Calculated properties

Formula & Space group & Case & Theory & Remark & Workfunction [eV] \\
\hline
Ir2 Nb1 (0 0 1) & I4$_1$/amd, #141 & 12.0 Å film & N12 & - & 4.5 \\
As1 Co2 Te2 & - & 2D sheet & r2SCAN meta-GGA & - & 4.7 \\
Bi1 In2 Ti5 (1 0 0) & I4/mmm, #139 & 4.2 Å film & r²SCAN+rVV10 & - & 4.1 \\
La2Pd6Zn & P-3m1 & (10-11) surface, 7.6 Å film & DFT-LDA & - & 3.3 \\
Ba1 Sr1 (10$\bar{1}$0) & P$\bar{3}$m1, #164 & 11.0 Å film & GGA-PBEsol & - & 2.5 \\
Ca1 Ir2 Ti2 (1 0 0) & I4/mmm, #139 & 8.4 Å film & HSE06 hybrid DFT & - & 3.4 \\
Fe1 Sb1 Zr1 (11$\bar{2}$0) & P6$_3$mc, #186 & 10.8 Å film & DFT-LDA & doubtful & 4.3 \\
Nb3 Rh7 (1 0 0) & C2/m, #12 & 6.9 Å film & r2SCAN meta-GGA & - & 3.9 \\
Ag1 Cu1 Sr1 & - & thin (11$\bar{2}$0)-oriented layer, about 11 Å thick, with Pd for the outermost Ag & HISS & - & 3.1 \\
Ti2In3 & P4/m & (100) surface, 10.1 Å film & HSE06 hybrid DFT & - & 4.1 \\
Ga4 In2 Se1 Te5 & - & Sb incorporated on the Te sublattice ($\mathrm{Sb_{Te}}$) (site 3 of 5) in a sheet, 1 in 15 & r2SCAN meta-GGA & doubtful & 5.3 \\
W5Mo & C2/m & (110) surface, 9.0 Å film & HSE06 hybrid DFT & - & 4.0 \\
Co2 Ge2 Ni1 Pd1 (11$\bar{2}$0) & P3m1, #156 & 4.0 Å film & PBEsol+SOC & - & 4.7 \\
Al3 Zn1 & - & thin (110)-oriented layer, about 8 Å thick ({100} on the underlying cubic axes) & GGA-PBEsol & - & 4.5 \\
Al1 Ca6 Ga1 (1 0 0) & I4/mmm, #139 & 10.5 Å film & vdW-DF-cx & - & 2.0 \\
Y3PtIn3Sn2 & P-62m & (10-10) surface, 19.5 Å film & r²SCAN+D3(BJ)-ATM & - & 3.4 \\
As2 Hf1 Mg1 (11$\bar{2}$0) & R$\bar{3}$m, #166 & 11.4 Å film & DFT-LDA & - & 4.6 \\
Al1 C2 Hf1 (1 1 0) & P4/mmm, #123 & 6.8 Å film & GGA-PBEsol & - & 4.4 \\
Cd1 Eu1 Sn1 (10$\bar{1}$0) & P6$_3$mc, #186 & 4.2 Å film & HISS & - & 3.7 \\
Ag1 Cu5 Zn4 (1 0 1) & P4/mmm, #123 & 8.6 Å film & GGA-PBEsol & - & 4.3 \\
CaIrGa4 & Pmma & (001) surface, 6.9 Å film & optB88-vdW & - & 3.5 \\
Ti3GaC & C2/m & (110) surface, 11.8 Å film & r2SCAN meta-GGA & - & 3.0 \\
Ga1 Ru1 Sr1 (1 0 1) & P4/nmm, #129 & 15.1 Å film & GGA-PBEsol & - & 3.8 \\
Ir2 Rh7 (11$\bar{2}$0) & P$\bar{3}$1m, #162 & 7.0 Å film & DFT-LDA & - & 5.0 \\